DFT results

Task: estimate the r²SCAN+rVV10//rev-vdW-DF2 result for the reaction Co(CO)2* → Co(CO)* + CO* on Co/Si-terminated CoSi(100) (remark: the same calculation in rev-vdW-DF2 missed its lab check; the energy of spin polarization is rev-vdW-DF2's; no saddle was found on the path; the slab's lower magnetic state isn't used).
Answer: energy of the proposed path's top above the adsorbed reactant 0.36 eV

Q: What does HSE06 (partly with r²SCAN force constants) + T-matrix and Boltzmann transport give for Cr$_{Be}$ in α-BeO (defect conc. 1E20/cm3, q = -1, 5 unpaired e⁻, excl. free-carrier scattering) (remark: the same calculation in r2SCAN missed its lab check on dopants that give free carriers; the defect's scattering is probably a little low; leaves out scattering by the defect's spin or reorientation)?
A: The lattice thermal conductivity at 300 K (perpendicular to c) is 155 W/(m K) and the lattice thermal conductivity at 300 K (along c) is 163 W/(m K).

Q: What does PBEsol give for hydrogen at the Σ7 (0001) twist grain boundary in hexagonal close-packed ruthenium (1 solute atom per 1.33 nm²) (remark: only its sign in r2SCAN was checked against measurements)?
A: The Rice-Wang change in the work of separation per solute atom (negative if embrittling) (solute at its most stable site on either fracture surface) is -0.68 eV.

Q: What does r²SCAN + Boltzmann transport give for ScGe$_2$ (Cmcm, No. 63) (remark: this method missed its lab check)?
A: The electron mean free path at 295 K, as ρλ over the phonon-limited resistivity (along a) is 6.72 nm, the electron mean free path at 295 K, as ρλ over the phonon-limited resistivity (along b) is 6.11 nm, the electron mean free path at 295 K, as ρλ over the phonon-limited resistivity (along c) is 7.16 nm, the current-weighted electron mean free path at 295 K (along a) is 7.18 nm, the current-weighted electron mean free path at 295 K (along b) is 6.67 nm and the current-weighted electron mean free path at 295 K (along c) is 7.50 nm.

Q: What does ωB97M-V//ωB97X-D3(BJ) give for the reactant adduct in the vapor-phase ligand-exchange step IrF$_6$ + Al(CH$_3$)$_3$ → Ir(CH$_3$)F$_5$ + Al(CH$_3$)$_2$F (quartet state) (remark: not checked against measurements; strong spin-orbit coupling is left out)?
A: The enthalpy at 298 K relative to the separated reactants is -218.9 kJ/mol.

Q: What does r²SCAN on r²SCAN+rVV10 geometries give for a Hf atom (in C5H7HfO2; bonded to 2 O and 5 C, and to O of the surface) of the adsorbed product of the step O-Hf(C5H5)(NMe2)(OH)* + H2O → O-Hf(C5H5)(OH)2* + HNMe2 (earlier: HfCp(NMe2)3 binds at O-H and loses NMe2 as HNMe2, then H2O replaces the grafted group's NMe2 with OH, releasing HNMe2) on α-cristobalite SiO$_2$(101) slab with single (Q3) silanols at a coverage of 4.9 nm⁻² (surface coverage 0.61 nm⁻²) (remark: the product may have lower forms)?
A: The Bader charge of Hf (ground state) is 2.49 e, the Bader charge of Hf (with the core hole, counting its charge) is 2.56 e and the adsorbate's gain of Bader electrons with the core hole (which overstates the charge transfer) is 0.24.

Q: What does LAK ΔSCF on r²SCAN geometries give for an In atom (neighbours O at 2.07, 2.10, 2.11, 2.11 and 2.22 Å; nearest metal Ga at 3.18 Å) in amorphous In-Ga-Zn oxide (In:Ga:Zn = 3:1:1) (defect-free, quenched sample 2) (remark: not checked against measurements; a learned potential made the glass)?
A: The core-level In 3d binding-energy shift (relative to its element's mean in the defect-free film) is -0.05 eV.

Task: estimate the r2SCAN result for a Zn atom (bonded to 5 O; 3.55 Å from the defect) at an O vacancy holding one H (charge +1; as H on metal; the missing O was bonded to 2 In and 1 Zn; nearest metals In at 2.0 Å, In at 2.1 Å, Zn at 2.2 Å, Zn at 3.1 Å and Ga at 3.2 Å) in underdense amorphous InGaZnO$_4$ of density 5.24 g/cm³ (remark: such values missed their lab check; a learned potential made the glass).
Answer: quadrupole coupling C_Q of ⁶⁷Zn -27.9 MHz and field-gradient asymmetry η 0.13

Q: What does rev-vdW-DF2 give for an ordered monolayer of the thiol C12H23F3S (R-SH → RS* + H*, R = 12,12,12-trifluorododecyl, H* on a surface anion) on bare monoclinic WO3(001) (1.84 molecules per nm², 1 per cell) (remark: protons moved, so the layer isn't quite the equation's product)?
A: The number of gauche bonds in the tails is 0 per cell, the mean number of bonds to the surface is 1 per molecule and the bond length from the molecule's S to the surface's W is 2.81 Å.

Task: estimate the BEEF-vdW on rescaled rev-vdW-DF2 geometries result for interstitial hydrogen just below the aluminum-terminated (110) surface of Al$_3$Ta (most favorable subsurface site in the top 2.15 Å for the most weakly adsorbed atom at a coverage of 10.0 H atoms per nm² (7 per supercell), the rest left on the surface) (remark: the same calculation in rev-vdW-DF2 missed its lab check on pure metals).
Answer: energy relative to H on the surface 0.76 eV

Q: What does transition-state theory on PBEsol with r²SCAN+rVV10's prefactor give for a single Re adatom at an A step (with a square microfacet) of Re(0001) (remark: the same calculation in r2SCAN+rVV10 missed its lab check on barriers)?
A: The rate per path of descending the step by a hop (25 °C) is 9.6e-15 s⁻¹, the rate per path of descending the step by a hop (100 °C) is 2.1e-09 s⁻¹, the rate per path of descending the step by a hop (250 °C) is 0.0025 s⁻¹ and the rate per path of descending the step by a hop (400 °C) is 6.0 s⁻¹.

Q: What does HSE06 on r²SCAN geometries give for an In atom (neighbours O at 2.07, 2.09, 2.11 and 2.18 Å; nearest metal Zn at 3.25 Å; 2.33 Å from the defect) at an O vacancy (charge +1; the missing O was bonded to 1 In, 1 Ga and 1 Zn; nearest metals Ga at 1.7 Å, In at 2.3 Å, Zn at 2.4 Å, In at 2.9 Å and Zn at 3.2 Å) in amorphous In-Ga-Zn oxide (In:Ga:Zn = 4:2:3) (remark: a learned potential made the glass; it may ionize in a larger cell; this form is never the stable one in HSE06)?
A: The net s spin on the atom (in its PAW sphere) is 0.011 electrons, the net p spin on the atom (in its PAW sphere) is 0.007 electrons and the net d spin on the atom (in its PAW sphere) is 0.005 electrons.

Q: What does optB88-vdW//rev-vdW-DF2 give for Cl-covered RuAl(110) surface with Al/Ru termination (atomic Cl adlayer) (periodic surface cell of 1.01 square nanometres) (remark: not checked against measurements; at best metastable in rev-vdW-DF2; a forced packing, past saturation; lies above a mixture of thinner and denser layers in rev-vdW-DF2)?
A: The mean formation energy per adsorbate (12.8 per nm², against Cl2(g)) is -1.40 eV.

Task: estimate the optB86b-vdW result for a parallel bilayer of PtSe2 on GaSe midway between AbbA BcA and AbbA CaB stacking (sites lettered from the bottom, anions in capitals, strained to a common lattice) (remark: not checked against measurements).
Answer: electrostatic potential step (vacuum above minus below) -160.2 mV

Task: estimate the ωB97M-V//r²SCAN+rVV10 result for MoO$_2$Cl$_2$ adsorbate on a bare β-Ga$_2$O$_3$(010) slab (not dissociated, surface concentration 0.73E14 cm-2) (remark: not checked against measurements; the surface is metastable, as it has a lower form; at best metastable, as a reacted form is lower in r2SCAN+rVV10).
Answer: adsorption energy (negative if bound) -3.24 eV

Task: estimate the harmonic transition-state theory on RPBE//rev-vdW-DF2 result for the cleavage of adsorbed SiIN(C(CH$_3$)(NCH$_3$))(CH$_3$) into surface-bound N,N'-dimethylacetamidinate and SiI on the silicon-terminated (011) face of MnP-type RhSi (axes chosen so that b < a < c) (Me-amd: N,N'-dimethylacetamidinate).
Answer: log10 of the forward rate constant in s⁻¹ (200 °C) 6.4, log10 of the forward rate constant in s⁻¹ (300 °C) 7.6 and log10 of the forward rate constant in s⁻¹ (400 °C) 8.4